According to DFT-r2SCAN, TaC (No. 225) (under uniaxial tension along [111], all other stress components relaxed) (remark: past the first instability in r2SCAN) has a minimum Ta–C distance at maximum stress among atoms that are neighbors in the unstrained crystal of 2.4 Å and a maximum Ta–C bond length at peak stress (bonds as defined in the unstrained crystal) of 2.40 Å.